Calculated properties

With ωB97X-D3(BJ), we obtain for the product complex of the gas-phase reaction Hf(CH3O)(MeCp)2(CH3) + SiH(NH2)3 → HfH(CH3O)(MeCp)2 + Si(CH3)(NH2)3 (singlet; second reactant: a molecular model of a hydride on nitride; surface modeled: silicon nitride) a relative entropy at 298 K and 1 bar (vs. separated reactants) of -182.7 J/(mol K) and a Hirshfeld partial charge summed over the first reactant's atoms of 0.14 e.
With HSE06, we obtain for a C dangling bond (backed by three Si) near the interface of SiO2 on 4H-SiC(1-100) (0.4 Å into the 4H-SiC from interface 1) (remark: one site in one model; this method failed its lab check) a vertical (0 → -1) level relative to the valence band maximum of 4H-SiC of 2.38 eV, an ionic relaxation energy in charge state -1 after a vertical transition from charge state 0 of 0.59 eV, a vertical (-1 → 0) level relative to the valence band maximum of 4H-SiC of 1.18 eV, an ionic relaxation energy in charge state 0 after a vertical transition from charge state -1 of 0.60 eV and a ΔQ between the relaxed geometries of charge states 0 and -1 of 1.2 amu^½ Å.
Calculations on a C atom (in CH3; bonded to 3 H, and to Si of the surface) of reacted AlMe2(OiPr) (split into C4H10AlClO (with Cl from the slab, with no bond to the surface) and CH3 (on Si)) on chlorine-passivated Si(100)-2×1 surface with a single Cl on every dimer atom (coverage 0.85 × 10¹⁴ cm⁻²) with HSE06 ΔSCF on r2SCAN+rVV10 geometries (remark: not checked against measurements; other products may be lower) yield a C 1s photoelectron binding-energy shift ΔEb, taking C bonded to 3 H and Al in gaseous Me2Al(O-i-Pr) as zero of -0.27 eV.
Calculations on Co on Mg's site in MgO [Fm-3m] (in its lowest form at each charge) with HSE06 (remark: the supercell may bias an open shell's anisotropy; not checked against measurements) yield a hydrostatic strain-induced shift in formation energy for charge state q = -1 at ΔV/V = -1.5%, with EF at the valence band maximum of 54 meV, a hydrostatic strain-induced shift in formation energy for charge state q = -1 at ΔV/V = +1.5%, with EF at the valence band maximum of -54 meV, a strain-induced shift in formation energy under -2% in-plane biaxial strain on (001), q = -1, EF = E_VBM of 44 meV, a strain-induced shift in formation energy under +2% in-plane biaxial strain on (001), q = -1, EF = E_VBM of -130 meV, a change in defect formation energy at -1% strain under uniaxial stress along [110], charge state -1, Fermi level at the VBM of -11 meV and a change in defect formation energy at +1% strain under uniaxial stress along [110], charge state -1, Fermi level at the VBM of -71 meV.